DFT results

According to DFT-LDA, rhombohedral TlBO3 [R-3c, No. 167] has an orientationally averaged effective hole mass (harmonic average) of 1.352 mₑ.
At the HSE06 hybrid DFT level, neutral Vac_Mg in tetragonal LiMgBN2 [I-4m2, No. 119] (45-atom cell) shows a calculated largest eigenvalue gap in the neighborhood of the Fermi level of 3.217 eV, a calculated HOMO-LUMO energy gap ΔEHL of 0.000 eV, a net magnetic moment of the simulation cell (spin only) of 2 μ_B and a largest single-site spin moment (m_max) of 0.169 μ_B.
At the DFT (PBEsol) level, rhombohedral CoNiCu3 [R3m, No. 160] shows a formation enthalpy of 0.06 eV per atom.
At the DFT (PBEsol) level, Na_Sr (8-fold site) in β-distrontium silicate (1 in 8) shows a net magnetic moment of the simulation cell (spin only) of 0.998 μ_B and a largest single-site spin moment (m_max) of 0.335 μ_B.
According to HISS, a slab model of the (010) surface of CaPtGa2 (about 10 Å thick, with Ba for the outermost Ca) has a work function Φ of 1.75 eV.
According to r2SCAN meta-GGA, monoclinic Mg2Hg2ZnCd3S8 [Pm, No. 6] has an electron effective mass of 0.16 mₑ.
At the r2SCAN meta-GGA level, a (1 1 0)-oriented surface of tetragonal TiRu5Al4 [P4/mmm, No. 123] (6.4 Å film) shows an average DOS within approximately ±0.2 eV of the Fermi level of 0.904 states/eV per atom.
At the PBEsol+DMFT level, Bi_Ge in tetragonal MnGaGe [P4/nmm, No. 129] (1 in 8) shows a largest screened d-shell local moment in the paramagnetic phase of 2.103 μ_B and a maximum equal-time d-shell moment of 2.678 μ_B.
According to r2SCAN meta-GGA, Ca_In in hexagonal InGaO3 [P63/mmc, No. 194] (1 in 6) has an energy of substitution of -0.70 eV.
At the DFT (PBEsol) level, a (110) film of Pb3SnSe4 (about 12 Å thick ({100} on the underlying cubic axes), with Cd for the outermost Sn) shows a valence band maximum below the vacuum level of 4.27 eV.
According to HSE06 hybrid DFT, Sn_In (site 2 of 2) in tetragonal Sc12ZrIn3 [P4/mmm, No. 123] (1 in 6) has an energy of substitution of -0.46 eV.
At the r2SCAN+rVV10 level, Mn substituting for Mo in Mo2AsP [P-6m2] (1 in 18) (remark: doubtful: it includes the strain energy of another functional's geometry) shows an energy of substitution of 0.57 eV.